Simulation summary

Compound  Symmetry  Functional  Reciprocal of the direction-averaged inverse hole effective mass [m_e]  GH [GPa]  Young's modulus E in the Hill approximation [GPa]  Stiffness matrix element C11 [GPa]  Stiffness matrix element C12 [GPa]
Sr2ZrO2S2  No. 139  PBEsol  0.484  55.66  138.4  221.4  76.54